DFT results

r2SCAN+rVV10 gives monoclinic K₃AcBr₆ (space group P2₁/c) an electrons per atom (filled shells, K 3p) of 6.0, a band centre from the valence band top (filled shells, K 3p) of -11.56 eV, an electrons per atom (filled shells, Ac 6d) of 1.7, an electrons per atom (filled shells, Ac 5f) of 0.4, a band centre from the valence band top (filled shells, Ac 5f) of -0.53 eV and an electrons per atom (filled shells, Br 4p) of 5.6.

DFT-r2SCAN gives hexagonal Sr₂Zn₂Sb₂O (space group P6₃/mmc) an electrons per atom (filled shells, Zn 3d) of 10, a band centre from the valence band top (filled shells, Zn 3d) of -7.38 eV, an electrons per atom (filled shells, Sb 5s) of 1.8, a band centre from the valence band top (filled shells, Sb 5s) of -9.40 eV, an electrons per atom (filled shells, Sb 5p) of 4.8 and a band centre from the valence band top (filled shells, Sb 5p) of -2.28 eV.

DFT-r2SCAN predicts that tetragonal Ga₈Al (space group I4/mmm) has an electrons per atom (filled shells, Ga 4s) of 1.2, a band centre from the Fermi level (filled shells, Ga 4s) of -5.27 eV, an electrons per atom (filled shells, Ga 4p) of 1.8, a band centre from the Fermi level (filled shells, Ga 4p) of -4.40 eV, an electrons per atom (filled shells, Al 3p) of 1.8 and a band centre from the Fermi level (filled shells, Al 3p) of -4.55 eV.

r2SCAN+rVV10 gives monoclinic NaTl₂InCl₆ (space group P2₁/c) an electrons per atom (filled shells, Cl 3p) of 5.5 and a band centre from the valence band top (filled shells, Cl 3p) of -1.69 eV.

DFT-r2SCAN predicts that Ti3Ir5 (space group Cmmm) has an electrons per atom (filled shells, Ti 3d) of 2.8, a band centre from the Fermi level (filled shells, Ti 3d) of -3.01 eV, an electrons per atom (filled shells, Ir 5d) of 7.9 and a band centre from the Fermi level (filled shells, Ir 5d) of -3.52 eV.

DFT-r2SCAN gives tetragonal La₂Pd₃AlSn₄ (space group P4̄m2) an electrons per atom (filled shells, La 5d) of 2.1, a band centre from the Fermi level (filled shells, La 5d) of -2.30 eV, an electrons per atom (filled shells, La 4f) of 0.2, a band centre from the Fermi level (filled shells, La 4f) of -1.64 eV, an electrons per atom (filled shells, Pd 4d) of 9.3 and a band centre from the Fermi level (filled shells, Pd 4d) of -3.40 eV.

DFT-r2SCAN predicts that tetragonal Ba₂Au₃Ga₄Si (space group P4̄m2) has an electrons per atom (filled shells, Ba 5p) of 6.0, a band centre from the Fermi level (filled shells, Ba 5p) of -13.44 eV, an electrons per atom (filled shells, Au 5d) of 9.6, a band centre from the Fermi level (filled shells, Au 5d) of -4.93 eV, an electrons per atom (filled shells, Ga 4s) of 1.4 and a band centre from the Fermi level (filled shells, Ga 4s) of -6.09 eV.

r2SCAN+rVV10 predicts that triclinic C₁₆H₂₄N₆O₆S₂ (space group P1̄) has an electrons per atom (filled shells, N 2p) of 4.2, a band centre from the valence band top (filled shells, N 2p) of -5.19 eV, an electrons per atom (filled shells, S 3p) of 1.5 and a band centre from the valence band top (filled shells, S 3p) of -6.55 eV.

DFT-r2SCAN gives Hf2TiNi3PdAs4 (space group Pm) an electrons per atom (filled shells, Pd 4d) of 9.2, a band centre from the Fermi level (filled shells, Pd 4d) of -3.95 eV, an electrons per atom (filled shells, As 4s) of 1.5, a band centre from the Fermi level (filled shells, As 4s) of -12.31 eV, an electrons per atom (filled shells, As 4p) of 3.8 and a band centre from the Fermi level (filled shells, As 4p) of -4.48 eV.

DFT-r2SCAN gives tetragonal Er₂Ge₂O₇ (space group P4₁2₁2) an electrons per atom (filled shells, O 2p) of 5.0 and a band centre from the valence band top (filled shells, O 2p) of -1.80 eV.

DFT-r2SCAN gives Ti2VPtC (space group P4/mmm) an electrons per atom (filled shells, C 2p) of 3.4 and a band centre from the Fermi level (filled shells, C 2p) of -3.75 eV.

r2SCAN+U+rVV10 gives monoclinic CrPaCl₆ (space group C2/m) an electrons per atom (filled shells, Cr 3d) of 4.6, a band centre from the valence band top (filled shells, Cr 3d) of -2.75 eV, an electrons per atom (filled shells, Pa 6d) of 2.1, an electrons per atom (filled shells, Pa 5f) of 1.8, a band centre from the valence band top (filled shells, Pa 5f) of -1.51 eV and an electrons per atom (filled shells, Cl 3p) of 5.3.

DFT-r2SCAN gives tetragonal Pt₉InSn₂ (space group P4/mmm) an electrons per atom (filled shells, Sn 5s) of 1.4, a band centre from the Fermi level (filled shells, Sn 5s) of -8.02 eV, an electrons per atom (filled shells, Sn 5p) of 2.5 and a band centre from the Fermi level (filled shells, Sn 5p) of -5.31 eV.

DFT-r2SCAN gives orthorhombic La₄Ni₃Ir (space group Pmm2) an electrons per atom (filled shells, La 5d) of 2.3, a band centre from the Fermi level (filled shells, La 5d) of -2.17 eV, an electrons per atom (filled shells, La 4f) of 0.2, a band centre from the Fermi level (filled shells, La 4f) of -1.69 eV, an electrons per atom (filled shells, Ni 3d) of 8.9 and a band centre from the Fermi level (filled shells, Ni 3d) of -1.74 eV.

DFT-r2SCAN gives orthorhombic BaNiPu₂N₄ (space group Cmcm) an electrons per atom (filled shells, Ba 5p) of 5.9, a band centre from the Fermi level (filled shells, Ba 5p) of -13.03 eV, an electrons per atom (filled shells, Ni 3d) of 8.4, a band centre from the Fermi level (filled shells, Ni 3d) of -2.43 eV, an electrons per atom (filled shells, Pu 6d) of 1.8 and a band centre from the Fermi level (filled shells, Pu 6d) of -3.31 eV.

DFT-r2SCAN predicts that Ce3Pt3InSn2 (space group Amm2) has an electrons per atom (filled shells, In 5s) of 1.1, a band centre from the Fermi level (filled shells, In 5s) of -5.74 eV, an electrons per atom (filled shells, In 5p) of 2.1, a band centre from the Fermi level (filled shells, In 5p) of -2.52 eV, an electrons per atom (filled shells, Sn 5s) of 1.3 and a band centre from the Fermi level (filled shells, Sn 5s) of -7.68 eV.